Calculated properties

Within TM, a neutral Pd monovacancy in intermetallic BaPd2Al9 (#191) (24-atom simulation cell) is found to have a mean density of states in a window of roughly ±0.4 eV centred on EF of 0.343 states/eV per atom.
Within v2-sregTM, the scandium zirconium phosphide ScZrP2 (#123) is found to have a mean density of states in a window of roughly ±0.4 eV centred on EF of 0.327 states/eV per atom.